First-principles data

| Compound | System | Functional | Remark | Log10 of the net rate per site in s⁻¹, ignoring competing reactions (250 °C) | Log10 of the net rate per site in s⁻¹, ignoring competing reactions (400 °C) | Log10 of the net rate per site in s⁻¹, ignoring competing reactions (550 °C) |
|---|---|---|---|---|---|---|
| bare W(110) | reaction [C2H3O2]* + MoOCl4 → Cl* + [C2H3O2]MoOCl3* at a full inhibitor layer of acetic acid (bound by AcOH → C2H3O2* + ½ H2; 7.4 per nm²), 1.48 nm² cell, gas at 10 Pa | transition-state theory on rev-vdW-DF2//r2SCAN+rVV10 | not checked against measurements; each molecule is taken to wait as the bound ion; from a constrained structure, not a true saddle; its electronic state is in doubt; the adsorbed precursor is ionized, so this holds only at about one per cell; the final products' energy is unknown; with estimated vibrations | -30.3 | -21.1 | -17.0 |